[r2SCAN+rVV10] tetragonal Y5SnS4 (space group I4/m, no. 87): modulus of rigidity = 51 GPa, Young's modulus (Y) = 128 GPa
[DFT (r2SCAN)] tetragonal Li2SrGeS4 (space group I-42m, no. 121): modulus of rigidity = 26 GPa, Young's modulus (Y) = 64 GPa
[DFT (r2SCAN)] Mn2FeSn (space group Imm2): modulus of rigidity = 44 GPa, Young's modulus (Y) = 115 GPa
[DFT (r2SCAN)] SrMn4O8 (space group C2/m): modulus of rigidity = 44 GPa, Young's modulus (Y) = 113 GPa
[DFT (r2SCAN)] tetragonal Ru5Ir4 (space group I4/mmm, no. 139): modulus of rigidity = 239 GPa, Young's modulus (Y) = 586 GPa
[DFT (r2SCAN)] CoBe3 (space group Immm): modulus of rigidity = 145 GPa, Young's modulus (Y) = 340 GPa
[DFT (r2SCAN)] tetragonal TiPt5Ga (space group P4/mmm, no. 123): modulus of rigidity = 98 GPa, Young's modulus (Y) = 255 GPa
[r2SCAN+rVV10] rhombohedral ordered AcTe0.5Se0.5 (space group R-3m, no. 166): modulus of rigidity = 27 GPa, Young's modulus (Y) = 71 GPa